First-principles data

Calculations on PtCdGa4Bi4 [C222] (at 4.5 GPa) with DFT-LDA yield a density of states within about 0.2 eV of the Fermi level of 0.451 states/eV per atom. Calculations on ordered Hf₀.₅Zr₀.₅WP₂ [Pmm2] with GGA-PBE (remark: doubtful) yield a density of states within about 0.2 eV of the Fermi level of 0.157 states/eV per atom. Calculations on TiMoS4 [P-6m2] (+3% biaxial strain in the (0001) plane) with PBE+D3(BJ) (remark: doubtful) yield a density of states within about 0.2 eV of the Fermi level of 0.267 states/eV per atom. Calculations on MnFe₃ [P4/mmm] with GGA-PBEsol yield a density of states within about 0.2 eV of the Fermi level of 1.028 states/eV per atom, a mean Fermi velocity of 2.501 10⁵ m/s, a spin polarisation near the Fermi level of 41.96 % and a largest spin moment on one atom of 2.263 μB. Calculations on ScTaNb₂Mn₂ [Imm2] (external pressure of 5 GPa) with GGA-PBEsol yield a density of states within about 0.2 eV of the Fermi level of 0.721 states/eV per atom. Calculations on TaReS₄ [P6̄m2] with r2SCAN meta-GGA yield a density of states within about 0.2 eV of the Fermi level of 0.537 states/eV per atom, a spin polarisation near the Fermi level of 20.12 % and a largest spin moment on one atom of 0.511 μB. Calculations on ordered Zr₀.₅Ti₀.₅N [P4/mmm] (biaxial ε∥ = -1.6%, (001) plane) with LAK yield a density of states within about 0.2 eV of the Fermi level of 0.416 states/eV per atom, a mean Fermi velocity of 7.294 10⁵ m/s, an energy relative to the unstrained cell of 12.21 meV/atom and a mean in-plane stress, positive in tension of -11.03 GPa. Calculations on MnCoPtNi [Imma] (-3% (001) biaxial strain, out-of-plane dimension fixed) with WC yield a density of states within about 0.2 eV of the Fermi level of 1.134 states/eV per atom, a spin polarisation near the Fermi level of 33.52 % and a largest spin moment on one atom of 2.704 μB. With DFT-LDA, we obtain for TiSn₂Se₆ [R3̄] (biaxial ε∥ = -0.5%, (0001) plane) a density of states within about 0.2 eV of the Fermi level of 0.482 states/eV per atom, an energy relative to the unstrained cell of 0.372 meV/atom and a mean in-plane stress, positive in tension of -0.492 GPa. With r2SCAN meta-GGA, we obtain for AuAg₃In₂ [P6̄m2] (external pressure of 8 GPa) a density of states within about 0.2 eV of the Fermi level of 0.200 states/eV per atom. With r2SCAN meta-GGA, we obtain for ZrWGe₂ [P6̄m2] a density of states within about 0.2 eV of the Fermi level of 0.859 states/eV per atom and a mean Fermi velocity of 3.913 10⁵ m/s. Calculations on Sc₂SeTe₂ [P6̄m2] (biaxial ε∥ = +2%, (0001) plane) with GGA-PBE (remark: doubtful) yield a density of states within about 0.2 eV of the Fermi level of 0.057 states/eV per atom. Calculations on Ta2WS6 [Cm] with r2SCAN+rVV10 yield a density of states within about 0.2 eV of the Fermi level of 0.507 states/eV per atom. Calculations on NbCrN2 [P4/mmm] (+3% uniaxial strain along [100]) with DFT-LDA yield a density of states within about 0.2 eV of the Fermi level of 0.477 states/eV per atom, a mean Fermi velocity of 5.664 10⁵ m/s, a spin polarisation near the Fermi level of 3.27 % and a largest spin moment on one atom of 2.030 μB. Calculations on a two-dimensional (2D) nanosheet of NbSSe (+3% in-plane biaxial strain) with DFT-LDA yield a density of states within about 0.2 eV of the Fermi level of 0.962 states/eV per atom, an energy relative to the unstrained cell of 23.91 meV/atom and a mean in-plane stress, positive in tension of 3.713 N/m. Calculations on FeCoPtNi [Pmmm] with DFT-LDA yield a density of states within about 0.2 eV of the Fermi level of 0.790 states/eV per atom, a mean Fermi velocity of 3.505 10⁵ m/s, a spin polarisation near the Fermi level of -33.64 % and a largest spin moment on one atom of 2.791 μB. With rSCAN, we obtain for CoNiSn [P3m1] a density of states within about 0.2 eV of the Fermi level of 0.552 states/eV per atom, a spin polarisation near the Fermi level of -29.63 % and a largest spin moment on one atom of 1.339 μB. With DFT-LDA, we obtain for ThCr2Si2-type BaRh₂As₂ (uniaxial strain ε = +2% along [100]) a density of states within about 0.2 eV of the Fermi level of 0.739 states/eV per atom. Calculations on ordered Ta₀.₇₅Nb₀.₂₅Ru [Pmmm] (external pressure of 3 GPa) with GGA-PBEsol yield a density of states within about 0.2 eV of the Fermi level of 0.834 states/eV per atom. Calculations on Zr₅CN₄ [C2/m] with LAK yield a density of states within about 0.2 eV of the Fermi level of 0.291 states/eV per atom. With GGA-PBE, we obtain for La₂NiHfO₆ [P4/mmm] a density of states within about 0.2 eV of the Fermi level of 0.162 states/eV per atom and a spin polarisation near the Fermi level of 14.20 %. With DFT-LDA, we obtain for InVAs₂I₂ [Cm] (remark: doubtful) a density of states within about 0.2 eV of the Fermi level of 0.455 states/eV per atom and a spin polarisation near the Fermi level of 36.33 %. Calculations on PbRuP₂ [R3m] (external pressure of 2 GPa) with GGA-PBEsol yield a density of states within about 0.2 eV of the Fermi level of 0.642 states/eV per atom and a mean Fermi velocity of 4.645 10⁵ m/s. With GGA-PBE, we obtain for TiMoSi₄ [Amm2] a density of states within about 0.2 eV of the Fermi level of 0.612 states/eV per atom.